First-principles data

CsCl-type AlRu, (110) facet, t_film = 12.5 Å | GGA-PBE (remark: doubtful: it includes the strain energy of another functional's geometry) | surface formation energy: 2.18 J m⁻²
Ge3Pd5Pt (Amm2, #38), (010) facet, t_film = 11.5 Å | vdW-DF-cx (remark: doubtful: it includes the strain energy of another functional's geometry) | surface formation energy: 1.73 J m⁻²
AgGaSeTe (P3m1, #156), (11-20) facet, t_film = 5.8 Å | PET-OMat-S (machine-learned potential) | surface formation energy: -0.18 J m⁻²
Pb3SnSeTe3 (P4/mmm), (110) surface, 16.1 Å film | SevenNet-0 (machine-learned potential) | surface formation energy: 0.13 J m⁻²